HSE06 on r2SCAN geometries predicts that Al interstitial in a-La$_2$Si$_2$O$_7$ (most stable site in each amorphous cell, cell-averaged) (remark: not checked against measurements; a learned potential made the glass) has a (3+/+) transition level above the valence band of 4.32 eV.
ωB97M-V/SMD//B3LYP-D4 gives TS1 of Si-N scission by NH$_3$(aq) (silicon nitride modeled as the cluster Si(OH)$_3$-N(SiH$_3$)$_2$) (3 further explicit waters, etchant at 1 mol/L, associative path; at this point: Si-N forms) a Wiberg bond index of the Si–N bond to the leaving group of 0.46, an IAO net charge q(Si) of the central atom of 1.82 e, a net atomic charge of the leaving N from IAO population analysis of -1.10 e and a WBI of the forming Si–N bond of 0.13.
DFT (r2SCAN) predicts that the (31-43) twinning boundary in the WC-type phase of WC has a distance of closest approach between C atoms of 1.47 Å, a min. C–W distance, d$_{min}$ of 2.12 Å and a distance of closest approach between W atoms of 2.57 Å.
r2SCAN+rVV10 predicts that perovskite SrTiO3 with 7 Hf for Ti in 8 formula units (one quasi-random cell, stress-free, space group P-1) (remark: not checked against measurements) has an effective co-ordination number of hafnium of 6, a largest deviation of Hf from its ideal lattice site of 0.00 Å, an average bond length d$_{av}$ of Ti of 1.987 Å, a shortest Ti bond length of 1.985 Å, an effective co-ordination number of titanium of 6 and a largest deviation of Ti from its ideal lattice site of 0.00 Å.
DFT (r2SCAN) predicts that wurtzite AlN co-doped with Be on 2.08% of cation sites and O on 2.08% of anion sites (stress-free, Al$_{47}$BeN$_{47}$O SQS supercell, one configuration, monodomain) (remark: not checked against measurements) has an elastic stiffness C$_{11}$ of 400 GPa, an elastic stiffness C$_{12}$ of 135 GPa, an elastic stiffness C$_{13}$ of 104 GPa, an elastic stiffness C$_{33}$ of 381 GPa and an elastic stiffness C$_{44}$ of 122 GPa.
r2SCAN+rVV10 predicts that the reaction HfCl4 → HfCl3* + Cl* at a full inhibitor layer of 2,2,6,6-tetramethyl-3,5-heptanedione (enol) (bound by Hthd → C11H19O2* + ½ H2; 1.9 per nm²) on pristine Ru(0001) (1.57 nm² surface unit cell) (remark: not checked against measurements; other bonds change too; the inhibitors move aside, over an unknown barrier) has a final-state energy with products adsorbed, relative to reactants at infinite separation of -2.99 eV.
PBE0-D3(BJ)//ωB97X-D3(BJ) predicts that the gas-phase dissociative ionization e⁻ + Zn(nBu) → Zn⁺ + nBu + 2 e⁻ (remark: not checked against measurements) has a thermochemical threshold at 0 K of 9.79 eV.
r2SCAN+rVV10 predicts that one H2 molecule in amorphous Al$_3$O$_3$N network (transition-state structure in a ring of 5 Al, 1 N and 4 O atoms at the bottleneck of a single cell, with a closest contact of 2.02 Å (H–O), centered 1.87 Å from the nearest atom in the unperturbed amorphous network) (remark: a learned potential made the glass; bonds of the glass change; for the intact gas, which may also react with the glass) has a QTAIM charge of the molecule of -0.04 e, an intramolecular bond distance of 0.738 Å, a maximum displacement d$_{max}$ of any glass atom of 1.47 Å, a glass deformation energy E$_{def}$ of 0.82 eV and a strain energy still stored in the matrix after removal of the gas species of 0.59 eV.
HSE06 on r2SCAN geometries gives an O atom (bonded to 3 In and 1 Zn at 2.04 to 2.57 Å) in indium zinc oxide (amorphous, 2 In per 1 Zn) (quenched structure 2, no defects) (remark: such values missed their lab check; a learned potential made the glass) a nuclear quadrupole coupling constant C_Q of ¹⁷O of 2.01 MHz.
LAK on r2SCAN geometries predicts that heavily doped InP (F-43m) with 3.7% substitution of In by Be ([Be] = 7.3×10²⁰ cm⁻³) (ordered neutral dopants, r2SCAN+rVV10 lattice parameters of the pristine host, spin-orbit coupling neglected) (remark: not checked against measurements) has a number of free holes per dopant atom of 1.
rev-vdW-DF2 gives CHC adsorbed on the Si-terminated NiSi$_2$(111) surface (remark: this method missed its lab check) a formation energy referenced to gas-phase CH$_4$ and H$_2$ of 3.74 eV.
rev-vdW-DF2 predicts that a single Mo-for-Si substitution in the terminating Si plane of IrSi(011) (b < a < c setting) (remark: this method missed its lab check on pure metals; reference state: a whole plane shifted sideways, so it may depend on the slab's size) has an E$_{seg}$ (vs. equivalent site 4.5 Å deep, negative when this site is preferred) of 0.56 eV.
PBE0-D3(BJ)//ωB97X-D3(BJ) predicts that the gas-phase dissociative electron attachment e⁻ + Ta(NEtMe)3 → Ta(NEtMe)2 + NEtMe⁻ (remark: not checked against measurements) has a thermochemical threshold at 0 K of 3.04 eV.
CCSD(T)//ωB97X-D3(BJ) gives the gas-phase dissociative electron attachment e⁻ + GeH2(NHMe2) → GeH2⁻ + HNMe2 (remark: not checked against measurements) a thermochemical threshold at 0 K of 0.16 eV.
r2SCAN+rVV10 predicts that MoO2Cl2 adsorbed on a full inhibitor layer of pyridine (bound by pyridine → pyridine*; 0.9 per nm²) on a-Al$_2$O$_3$ with an OH site density of 7.2 sites/nm² (1.11 nm² surface unit cell) (remark: not checked against measurements; one patch of a glass that a learned potential made; the slab has a lower form) has an adsorption energy for molecular (undissociated) adsorption, negative if favorable of -1.77 eV.
ωB97M-V//ωB97X-D3(BJ) gives gaseous Sn(OH)⁻ (anion of: hydroxotin) a spin degeneracy of the electronic ground state of 3.
harmonic transition-state theory on r2SCAN+rVV10//rev-vdW-DF2 gives the reaction Al(CH3)3F* + IrF5* → Al(CH3)2F* + Ir(CH3)F5* on Al/Ir-terminated IrAl(110) (remark: the same calculation in rev-vdW-DF2 missed its lab check on barriers; probably too high; only an estimate, as no saddle converged) a log10 of the forward reaction rate per site in s⁻¹ at unit coverages and 200 °C of -2.3, a log10 of the forward reaction rate per site in s⁻¹ at unit coverages and 300 °C of 0.6, a log10 of the forward reaction rate per site in s⁻¹ at unit coverages and 400 °C of 2.7 and a log₁₀(k_−1/s⁻¹), reverse step, per site with θ = 1 for each reacting adsorbate, T = 300 °C of 5.3.
transition-state theory on ωB97M-V//r2SCAN+rVV10 gives dimethylbis(methylcyclopentadienyl)hafnium adsorbed on a full inhibitor layer of bis(dimethylamino)dimethylsilane (bound by SiMe2(NMe2)2 + H* → SiC4H12N* + C2H7N; 2.1 per nm²) on a-SiO$_2$ with an OH site density of 4.1 sites/nm² (1.45 nm² supercell, gas pressure 10 Pa) (remark: not checked against measurements; one patch of a glass that a learned potential made; the slab has a lower form; with estimated vibrations) a log10(θ) at adsorption-desorption equilibrium for the intact molecule, 250 °C, reactions ignored of -5.6.
PBE0-D3(BJ)//ωB97X-D3(BJ) predicts that gaseous Re(NH2) (name: amidorhenium) (remark: not checked against measurements; a structure keeps a stray imaginary mode) has an AEA of 0.68 eV.
r2SCAN+rVV10 predicts that the reaction B2H6 → B2H6* (in which its B-H bond parts) on non-crystalline Si$_3$N$_4$ with 4.3 surface NH$_2$ and 4.3 surface NH per square nanometer (1.16 nm² surface unit cell) (remark: its edge-sharing tetrahedra may be unusually reactive; one patch of a glass that a learned potential made; other bonds change too; the slab has a lower form) has a B-N distance of the bond formed in the reaction, in the product geometry of 1.60 Å.
r2SCAN+rVV10 predicts that MoCl$_5$ on clean β-Mo$_2$N(001) (0.69 intact molecules per nm²) (remark: the surface is metastable, as it has a lower form) has a shortest bond length between adsorbate Mo and surface Mo of 2.98 Å, a shortest bond from adsorbate Cl to surface Mo of 2.43 Å and a largest Mo-Cl bond length change upon adsorption of 0.234 Å.
transition-state theory on HSE06-D3(BJ)//r2SCAN+rVV10 predicts that the reaction Ge2H6(g) → GeH3* + GeH3* (dissociative adsorption) at the two atoms of one dimer (bare Si and bare Si) on otherwise H-covered Si0.25Ge0.75(001)-2×1 (2.51 nm² cell) (remark: r2SCAN+rVV10 missed its lab check on barriers; a lower path may exist; one random arrangement of the alloy) has a lg(r/s⁻¹) per free surface site, gas → TS, 1 Torr, 300 °C of 1.4, a lg(r/s⁻¹) per free surface site, gas → TS, 1 Torr, 400 °C of 1.4, a lg(r/s⁻¹) per free surface site, gas → TS, 1 Torr, 500 °C of 1.4, a log10(k/s⁻¹) from the adsorbed state at 300 °C of 6.6, a log10(k/s⁻¹) from the adsorbed state at 400 °C of 7.4 and a log10(k/s⁻¹) from the adsorbed state at 500 °C of 8.1.
DFT (PBEsol) predicts that Ruddlesden-Popper Sr3Ti2O7 with 2 La for Sr and 2 Na for Sr in 2 formula units (lowest arrangement found, stress-free, space group Cc, the ideal Ruddlesden-Popper cell's axes a ≤ b) (remark: not checked against measurements) has a cell parameter a of 3.826 Å, a lattice constant b of 3.826 Å, a length of lattice vector c of 20.498 Å, a formula unit volume V$_{fu}$ of 150.05 Å^3, an average cation–anion–cation bond angle between linked octahedra of 160.7 deg and a maximum absolute deviation of the lattice angles α, β, γ from 90° of 0.2 deg.
hybrid DFT (HSE06) predicts that B on Si's site next to interstitial Cu in diamond cubic Si (Fd-3m) (in its lowest form at each charge) has an Ω$_{rel}$ at q = 0 of -10.4 Å^3, a rate of change of formation energy with (001) in-plane biaxial tensile strain at charge 0 of 80 meV/%, a dE_f/dε for uniaxial stress ∥ [110] (ε > 0 in tension, q = 0, min. over orientations) of 32 meV/% and a dE_f/dε for uniaxial stress ∥ [110] (ε > 0 in tension, q = 0, max. over orientations) of 43 meV/%.
PBE0-D3(BJ)//ωB97X-D3(BJ) gives the gas-phase ion-pair formation e⁻ + Sr(allyl) → Sr⁺ + allyl⁻ + e⁻ (remark: not checked against measurements) a thermochemical threshold at 0 K of 6.85 eV.
HSE06 on r2SCAN geometries predicts that an O atom (bonded to 2 In and 2 Zn; to 3 In and 1 Zn without the defect; 2.74 Å from the defect) at interstitial H (charge -1; as a hydroxyl; nearest metals Zn at 2.7 Å, In at 2.8 Å, In at 2.8 Å, In at 2.8 Å and Zn at 2.9 Å) in a-In–Ga–Zn–O with cation ratio In:Ga:Zn = 5:1:3 (remark: such values missed their lab check; a learned potential made the glass; it may ionize in a larger cell; metals trap two of the electrons, and in HSE06 such forms are almost never as stable as charge +1; includes a lasting rearrangement of the glass; the sign means little, as η is near 1) has a nuclear quadrupole coupling constant C_Q of ¹⁷O of -1.87 MHz.
ωB97X-D3(BJ) predicts that gaseous SiMe(OEt)3 (name: triethoxy(methyl)silane) has an E$_{ZPE}$ of 6.887 eV.
hybrid DFT (HSE06) gives O interstitial in an amorphous Ga-Zn mixed oxide (Ga:Zn = 1:5 by moles of metal) (site relaxing to an O–O peroxide dimer in the 0 charge state, with neighbors Ga at 1.94 Å and Zn at 2.05 and 2.23 Å on one end, Zn at 1.97 and 2.14 Å on the other) (remark: a learned potential made the glass; not checked against measurements, and a related check on crystals missed; the RPA puts such levels lower in energy; one site in one model) a (0/2-) transition level below the conduction band of 1.13 eV.
RPBE ΔSCF on r2SCAN+rVV10 geometries predicts that a Cl atom (in Cl4Ta; bonded to Ta; one of 2 alike) of reacted TaCl5 (split into Cl4Ta (on Al and Ru) and Cl (on Al and Ru)) on RuAl(110) (clean surface) (adsorbed at an areal density of 1.00/nm²) (remark: not checked against measurements; other products may be lower) has a Cl 2p3/2 binding energy plus the adsorbate-free surface's work function, minus the mean 2p3/2 binding energy of the inequivalent Cl atoms bonded to Ta in gaseous TaCl$_5$ of -2.63 eV.
optB88-vdW//rev-vdW-DF2 gives HCHO adsorbed on the Si-terminated CoSi$_2$(111) surface (remark: the same calculation in rev-vdW-DF2 missed its lab check) an adsorption energy E$_{ads}$ (negative = bound) of -1.23 eV and an E$_{form}$ (ref. CH$_4$(g), H$_2$O(g), H$_2$(g)) of 1.03 eV.
ωB97M-V/C-PCM//B3LYP-D4 predicts that the aqueous cleavage of the Si-Ge bond of SiH(GeH3)F-GeH3 (a cluster model of SiGe) by HF (3 further explicit waters, etchant at 1 mol/L, associative path) (remark: this method missed its lab check) has a Gibbs free energy change from the separated reactants to the product complex at 25 °C of -65.3 kJ mol⁻¹.
RPBE gives HfO2 (P21/c) (baddeleyite structure, axes a < b < c, β = 100°, in biaxial tension in (010), equal strains in the plane, free along its normal) a mean in-plane Cauchy stress at a biaxial strain of 0.8% of 2.35 GPa, a mean in-plane Cauchy stress at a biaxial strain of 2% of 5.84 GPa and a mean in-plane Cauchy stress at a biaxial strain of 4% of 9.75 GPa.